Calculated properties

With r2SCAN, we obtain for the Fe-Sn-Pb compound Fe2SnPb3 (space group Fmm2) (remark: doubtful) an alloy formation enthalpy from the I4/mcm parent compounds FeSn2 and FePb2 of 17.34 meV/atom.